Crystal & Functional & Remark & Energy of Cl in the substitutional position above its ground-state configuration there [eV] & Relative energy of the Cl interstitial or interstitialcy, referenced to the most stable Cl state there [eV] \\
\hline
Cl diffusion along the bcc Mo Σ3[1-10](112) STGB & PBEsol & the same calculation in r2SCAN missed its lab check & 0.00 & 1.34 \\